DFT results

a freestanding polar orthorhombic (Pmn2_1) HfO₂ (011) slab with 5 cation layers (indexed on a 3.4 × 5.1 × 3.8 Å cell, with 2 H2O taken up on each face per 43 Å² cell, faces named by its polarization as cut) was studied in r²SCAN+rVV10 (remark: not checked against measurements), where its energy of the crystal that it was cut from relative to the bulk monoclinic (P21/c) phase equals 109.9 meV per cation.